Simulation summary

Cr3CoTe8 in C2/m, monoclinic, 2D sheet, 1 layer
functional: rVV10
net spin moment: 0.62 μ_B/atom

rhombohedral CrCl3, 2D sheet, 1 layer
functional: DFT-HSE06
net spin moment: 0.75 μ_B/atom

(110) MnCoGa surface in I4mm, tetragonal, 4.2 Å film
functional: DFT-r2SCAN
net spin moment: 1.67 μ_B/atom

TiMn2Cd in P4/mmm, tetragonal
functional: DFT-PBEsol
remark: doubtful
net spin moment: 0.97 μ_B/atom

(11-20) GdCuGe surface in P6_3/mmc, hexagonal, 6.3 Å film
functional: DFT-PBEsol
net spin moment: 2.42 μ_B/atom

(100) Cs2MnF2Cl4 surface in I4/mmm, tetragonal, 6.9 Å film
functional: DFT-PBEsol
net spin moment: 0.33 μ_B/atom

MnFe3PtPd in Pmm2, orthorhombic
functional: DFT-PBEsol
remark: doubtful: a reported test of magnetic order or of stability may not show what is said of it
net spin moment: 0.95 μ_B/atom

RaCrS2, (001) film, about 9 Å thick (on the ordered crystal's own axes), with Te for the outermost S
functional: DFT-PBEsol
net spin moment: 1.00 μ_B/atom

(100) SrMn2C2 surface in I4/mmm, tetragonal, 7.1 Å film
functional: optB88-vdW
net spin moment: 0.58 μ_B/atom

TaRuCoGa in F-43m
functional: DFT-PBEsol
net spin moment: 0.24 μ_B/atom

(010) Fe3B4 surface in Immm, orthorhombic, 5.9 Å film
functional: DFT-r2SCAN
net spin moment: 0.67 μ_B/atom

(100) TaMnPt2 surface in I4/mmm, tetragonal, 7.7 Å film
functional: DFT (LDA)
net spin moment: 0.71 μ_B/atom